1. FeF3(01-12) (5-fold-coordinated site), reaction Fe* + 3 F* + 3 Hhfac(g) → Fe vacancy + Fe(hfac)3(g) + 3 HF(g) at a top Fe atom (originally bonded to 5 F), 1.33 nm² cell: ωB97M-V//r2SCAN+rVV10 (remark: r2SCAN+rVV10 missed its lab check on which materials etch; another spin state is close in energy) overall reaction energy per atom removed 3.23 eV